Crystal, Symmetry, Case, Method, Remark, Electron affinity (EA) [eV]
Al₂BAs₃(010), "Imm2, orthorhombic", 17.1 Å thick film, HSE06, -, 3.84
MnZnF₄(010), "P2₁/c, monoclinic", 4.8 Å thick film, GGA-PBEsol, not the ground state, 4.14
CdZn4O5, I-4, "(100) surface, 3.7 Å film", optPBE-vdW, -, 5.12
Ag3AsS4, Pmn21, "(100) surface, 15.5 Å film", r²SCAN+D3(BJ)-ATM, -, 4.58
ytterbium orthovanadate(100), "I4₁/amd, tetragonal", 10.5 Å thick film, SOGGA, 4f levels left out, 4.64
Li₂TlCl₃, -, "thin (010)-oriented layer, thickness t ≈ 8 Å (ordered-cell indices), In substitution at the outermost Tl sites", LDA, -, 3.38
In₂Al₃P₅(112̄0), "R3m, rhombohedral", 8.0 Å thick film, GGA-PBEsol, -, 4.26
molybdenum ditelluride, -, 2D slab, optB86b-vdW, -, 3.91